the reaction NiCl2* + Al* → AlCl* + NiCl* on Ni(111) by rev-vdW-DF2 (remark: the saddle is only one stage's, and another may be higher; DFT didn't follow the whole path) -> d(Ni–Cl) at the transition state for the bond being cleaved 2.19 Å, Cl–Al distance in the transition state, forming bond 2.44 Å, modulus of the imaginary harmonic frequency of the transition structure on a rigid slab 60 1/cm, q$_{Bader}$(ads) at the TS 0.48 e, ZPVE correction to the forward barrier height 0.00 eV